First-principles data

compound; theory; remark; shortest bond from adsorbate Mo to surface Si [Å]; shortest bond from adsorbate Mo to surface Mo [Å]; shortest bond from adsorbate C to surface Mo [Å]; shortest bond from adsorbate O to surface Mo [Å]; shortest bond from adsorbate C to surface Si [Å]; longest Mo-C bond length within the adsorbate [Å]
Mo(CO)5 adsorbed on Mo/Si-terminated tetragonal MoSi2(110); rev-vdW-DF2; "a pose with a barely broken bond is lower; some starts fell apart, so it may be short-lived"; 2.48; 3.04; 2.03; 2.13; 1.98; 2.67